Computed values

r²SCAN ΔSCF on r²SCAN+rVV10 geometries predicts that a Cl atom (bonded to Nb; Cl-Nb 2.33 Å; one of 4 alike) of intact adsorbed NbCl5 on H/Si(100)-(2×1) (1 ML, one H per dimer atom) (0.85 nm⁻² coverage) (remark: not checked against measurements) has an initial-state Cl 2p3/2 core-level shift vs. Cl bonded to Nb in gas-phase NbCl5, averaged over 5 such atoms of -0.71 eV. r²SCAN ΔSCF on r²SCAN+rVV10 geometries predicts that a Cl atom (bonded to Cl) of intact adsorbed Cl2 on hydroxylated m-HfO2(001) slab with 7.6 bridge-bonded OH per nm² of surface (0.95 nm⁻² coverage) (remark: not checked against measurements) has an initial-state component of the Cl 2p3/2 binding-energy shift with respect to Cl bonded to one other Cl in the free Cl2 molecule of -0.77 eV.